DFT results

An In atom (neighbours O at 2.16, 2.16, 2.16, 2.18, 2.27 and 2.38 Å; nearest metal Ga at 2.97 Å; 2.6 Å from the defect) at interstitial H (charge +1; as a hydroxyl; nearest metals In at 2.6 Å, In at 2.7 Å, Zn at 2.7 Å, Zn at 2.8 Å and Zn at 3.0 Å) in amorphous multicomponent oxide with In, Ga and Zn cations in a mole ratio of 2:1:2 was studied in DFT-r2SCAN (remark: such values missed their lab check, which had only other elements; a learned potential made the glass), where its ¹¹⁵In quadrupolar coupling constant C_Q equals -136 MHz and its asymmetry parameter of the nuclear quadrupole interaction equals 0.73.